Calculated properties

Mn-doped Ge (Fd-3m, 6.8×10²⁰ cm⁻³, 1.56 at.% substitutional Mn), periodic array of neutral dopants, at the undoped r2SCAN lattice, no spin-orbit coupling, conduction band edge taken at L | HSE06 on r²SCAN geometries (remark: not checked against measurements; its carriers are neither clearly free nor bound; the valence band edge is ill-defined) | centroid of the minority-spin Mn d resonance in the conduction band, measured from the valence band maximum 3.10 eV | onset of the minority-spin Mn d-derived conduction-band states above the VBM 3.10 eV | top of the minority-spin Mn d level in the conduction band above the valence band edge 3.10 eV | electron filling of the minority-spin manganese d level within the conduction band 0.0 % | Mn weight of the minority-spin Mn d level in the CB 25 %